{"compound": "(100) K10NaLa9H2O18 surface", "space_group": "C2/m, monoclinic", "method": "r2SCAN", "surface energy [J/m²]": 0.7}